Computed values

r2SCAN+rVV10 predicts that a single Mo adatom on Al(111) with W in a quarter of its top layer (remark: the adatom is partly embedded, or the surface buckles under it; the added element's arrangement is assumed) has a closest W separation at the energetically most favourable adsorption site of 2.33 Å, a had at the global-minimum site (zero at the clean surface's outermost atom) of 1.07 Å and a size of the adatom's Hirshfeld spin moment at its lowest-energy binding site of 0.93 μ_B.

r2SCAN+rVV10 gives a single Pt adatom on W(100) (remark: the slab's magnetism may be an artefact) a closest W separation at the energetically most favourable adsorption site of 2.57 Å, a had at the global-minimum site (zero at the clean surface's outermost atom) of 1.40 Å, a Bader charge at the lowest-energy site of -1.01 e and a size of the adatom's Hirshfeld spin moment at its lowest-energy binding site of 0.01 μ_B.